| Formula | Case | Functional | Remark | Result |
|---|---|---|---|---|
| otherwise H-passivated Si(110) surface | reaction SiH2Cl2(g) → SiHCl2* + H* (dissociative adsorption) at two top atoms that surface each other across a trough (bare Si and bare Si), 1.25 nm² slab cell | HSE06-D3(BJ)//r2SCAN+rVV10 | not checked against measurements | adsorption energy prior to reaction, negative for binding -0.46 eV; reaction energy from separated reactants to product -2.54 eV |
| amorphous SiO2 with 4.1 OH per nm² | reaction O-H* + SiMe2(NMe2)2 → O-SiMe2(NMe2)* + HNMe2 (first ligand exchange), 1.45 nm² cell | ωB97M-V//r2SCAN+rVV10 | not checked against measurements; one patch of a glass that a learned potential made | adsorption energy prior to reaction, negative for binding -1.21 eV; reaction energy ΔE, separated reactants → separated products, at the most favorable site found -1.41 eV |